Computed values

When molybdenum on the silicon sublattice at the Si core of a basal 30° Shockley partial in SiC (P63mc) (4H polytype, Burgers vector 1/3⟨1-100⟩, line along ⟨11-20⟩, glide plane (0001), core structure: glide set, with its core atoms paired along the line, one defect per 12.3 Å of line) is calculated with r2SCAN (remark: this method missed its lab check in Si), the defect–dislocation binding energy for q = 0, positive for attraction is 0.72 eV and the defect–dislocation binding energy for q = +1, positive for attraction is 0.82 eV.
When Mn_Si at the 90° Shockley partial in Si (Fd-3m) (Burgers vector 1/6⟨112⟩, line along ⟨110⟩, glide plane (111), core structure: glide set, with the single-period reconstruction, one defect per 15.4 Å of line) is calculated with HSE06 on r2SCAN geometries (remark: the same calculation in r2SCAN missed its lab check), the defect–dislocation binding energy at EF = EV + 0.1 eV, positive for attraction is 1.37 eV and the defect–dislocation binding energy at EF = EV + 0.98 eV, positive for attraction is 1.50 eV.